DFT results

Task: estimate the r2SCAN result for monoclinic Mg2Rh3O8 in C2/m (at 600 K).
Answer: cubic anharmonic force as a percentage of the harmonic force at classical thermal displacements 24, 4ph percentage of the scattering rate of heat-carrying modes 7 and coherence contribution to lattice thermal conductivity in percent 8

Q: What does r2SCAN give for ZnAl10O16 in R3m (at 600 K)?
A: The cubic anharmonic force as a percentage of the harmonic force at classical thermal displacements is 16, the 4ph percentage of the scattering rate of heat-carrying modes is 5 and the coherence contribution to lattice thermal conductivity in percent is 16.

Q: What does r2SCAN give for ZnMoN2 in P63mc (at 300 K)?
A: The cubic anharmonic force as a percentage of the harmonic force at classical thermal displacements is 11, the 4ph percentage of the scattering rate of heat-carrying modes is 8 and the coherence contribution to lattice thermal conductivity in percent is 1.

Q: What does r2SCAN give for SrSc2O4 in Fd-3m (at 300 K)?
A: The cubic anharmonic force as a percentage of the harmonic force at classical thermal displacements is 15, the 4ph percentage of the scattering rate of heat-carrying modes is 4 and the coherence contribution to lattice thermal conductivity in percent is 10.

Q: What does r2SCAN give for Ba3CaSn2 in Ibam (at 600 K)?
A: The cubic anharmonic force as a percentage of the harmonic force at classical thermal displacements is 28, the 4ph percentage of the scattering rate of heat-carrying modes is 16 and the coherence contribution to lattice thermal conductivity in percent is 23.

Task: estimate the r2SCAN result for NaInO2 in R-3m (at 600 K).
Answer: cubic anharmonic force as a percentage of the harmonic force at classical thermal displacements 28, 4ph percentage of the scattering rate of heat-carrying modes 13 and coherence contribution to lattice thermal conductivity in percent 6

Task: estimate the r2SCAN+U result for orthorhombic Ba4Mn2O7 in Cmce (at 300 K).
Answer: cubic anharmonic force as a percentage of the harmonic force at classical thermal displacements 16, 4ph percentage of the scattering rate of heat-carrying modes 4 and coherence contribution to lattice thermal conductivity in percent 7

Q: What does r2SCAN give for rhombohedral Gd6MoO12 in R-3 (at 300 K)?
A: The cubic anharmonic force as a percentage of the harmonic force at classical thermal displacements is 16, the 4ph percentage of the scattering rate of heat-carrying modes is 8 and the coherence contribution to lattice thermal conductivity in percent is 14.

Q: What does r2SCAN give for monoclinic CeVO4Cl in C2/m (at 600 K)?
A: The cubic anharmonic force as a percentage of the harmonic force at classical thermal displacements is 21, the 4ph percentage of the scattering rate of heat-carrying modes is 26 and the coherence contribution to lattice thermal conductivity in percent is 34.

Q: What does r2SCAN+U give for monoclinic Ni2Mn3O8 in C2/m (at 600 K)?
A: The cubic anharmonic force as a percentage of the harmonic force at classical thermal displacements is 20, the 4ph percentage of the scattering rate of heat-carrying modes is 6 and the coherence contribution to lattice thermal conductivity in percent is 4.

Q: What does r2SCAN give for O3-NaRhO2 (at 300 K)?
A: The cubic anharmonic force as a percentage of the harmonic force at classical thermal displacements is 15, the 4ph percentage of the scattering rate of heat-carrying modes is 13 and the coherence contribution to lattice thermal conductivity in percent is 0.00.

Q: What does r2SCAN+rVV10 give for orthorhombic K2NaGaAs2 in Ibam (at 300 K)?
A: The cubic anharmonic force as a percentage of the harmonic force at classical thermal displacements is 25, the 4ph percentage of the scattering rate of heat-carrying modes is 9 and the coherence contribution to lattice thermal conductivity in percent is 7.

Task: estimate the r2SCAN result for orthorhombic CaNbO3 in Pnma (at 600 K).
Answer: cubic anharmonic force as a percentage of the harmonic force at classical thermal displacements 22, 4ph percentage of the scattering rate of heat-carrying modes 14 and coherence contribution to lattice thermal conductivity in percent 22

Task: estimate the r2SCAN result for monazite-type CaSO4 in P21/c (at 600 K).
Answer: cubic anharmonic force as a percentage of the harmonic force at classical thermal displacements 19, 4ph percentage of the scattering rate of heat-carrying modes 30 and coherence contribution to lattice thermal conductivity in percent 53

Q: What does r2SCAN+rVV10 give for CaPo in Fm-3m (at 300 K)?
A: The cubic anharmonic force as a percentage of the harmonic force at classical thermal displacements is 20, the 4ph percentage of the scattering rate of heat-carrying modes is 22 and the coherence contribution to lattice thermal conductivity in percent is 0.00.

Q: What does r2SCAN+rVV10 give for rhombohedral SrMgSe2 in R-3m (at 300 K)?
A: The cubic anharmonic force as a percentage of the harmonic force at classical thermal displacements is 19, the 4ph percentage of the scattering rate of heat-carrying modes is 12 and the coherence contribution to lattice thermal conductivity in percent is 4.